Computed values

PBEsol+D3 predicts that the (110) facet of In2AsBi [I-42d, no. 122] (6.9 Å slab) has an electron affinity (EA) of 4.37 eV.
PBEsol+D3(BJ) predicts that the (11-20) facet of HgNaRbF6 [P312, no. 149] (8.8 Å slab) has an electron affinity (EA) of 7.45 eV.
r2SCAN gives the (100) facet of InZnNO [Pca21, no. 29] (8.8 Å slab) an electron affinity (EA) of 4.75 eV.
LDA predicts that the (100) facet of AlIn2NAs2 [I-4m2, no. 119] (4.0 Å slab) has an electron affinity (EA) of 4.52 eV.
SCAN+rVV10 predicts that a 2D sheet of Sn2Pt3SeS9 [Cm, no. 8] (layer number N = 1) (remark: doubtful) has an electron affinity (EA) of 4.81 eV.
optB88-vdW gives a 2D sheet of MoWS4 [Cmm2, no. 35] (layer number N = 1) an electron affinity (EA) of 4.31 eV.
HSE06 gives a thin (010)-oriented layer of Ga2PAs (~14 Å thick ({11-20} of the parent hexagonal lattice), outermost As replaced by N) an electron affinity (EA) of 3.91 eV.
TASK gives the (110) facet of Si [P21/m, no. 11] (9.7-Å-thick slab passivated with hydrogen) an electron affinity (EA) of 3.25 eV.
vdW-DF2 gives the (110) facet of Zn3S2Se [Cmc21, no. 36] (3.8 Å slab) an electron affinity (EA) of 3.76 eV.
r2SCAN+rVV10 gives a 2D sheet of Ge3As2P [C2/m, no. 12] (2L) an electron affinity (EA) of 3.97 eV.
PBEsol predicts that the (11-20) surface of CaCuSb [P63/mmc] (4.4 Å film) has an electron affinity (EA) of 3.15 eV.
HSE06 predicts that the (100) facet of SnKBr3 [Cmcm, no. 63] (8.6 Å slab) has an electron affinity (EA) of 2.49 eV.
MS-B86bl predicts that the (100) facet of Al3Ga2As3Sb2 [Imm2, no. 44] (6.2 Å slab) has an electron affinity (EA) of 4.78 eV.
r2SCAN predicts that the (100) facet of RbCsSb2S4 [C2, no. 5] (19.7 Å slab) has an electron affinity (EA) of 2.58 eV.
r2SCAN gives the (100) surface of BaBiS2F [P4/nmm] (10.5 Å film) an electron affinity (EA) of 4.36 eV.
SG4 gives a 2D sheet of Ge2PtS2Te2 an electron affinity (EA) of 4.84 eV.
r2SCAN predicts that the (110) facet of Ca3BaGe2 [Pmc21, no. 26] (8.6 Å slab) has an electron affinity (EA) of 2.01 eV.
HSE06 gives the (110) surface of CoAsO4 [Imma] (8.0 Å film) an electron affinity (EA) of 4.25 eV.
PBEsol gives the (001) facet of Al3YO6 [C2/c, no. 15] (10.2 Å slab) an electron affinity (EA) of 2.56 eV.
PBEsol predicts that the (11-20) facet of IrCuK2H6 [P-3m1, no. 164] (8.4 Å slab) has an electron affinity (EA) of 2.22 eV.
PBEsol gives the (001) facet of AlBiTe3 [P21/m, no. 11] (21.4 Å slab) an electron affinity (EA) of 4.03 eV.
PBEsol+D3(BJ) gives the (001) facet of Al3LaO6 [C2/c, no. 15] (5.4 Å slab) an electron affinity (EA) of 1.42 eV.
HSE12s predicts that the (11-20) facet of Zn3HgSTe3 [P3m1, no. 156] (6.4 Å slab) has an electron affinity (EA) of 3.43 eV.
vdW-DF2 predicts that a 2D sheet of MoZnO4 [C2/c, no. 15] (2L) has an electron affinity (EA) of 5.34 eV.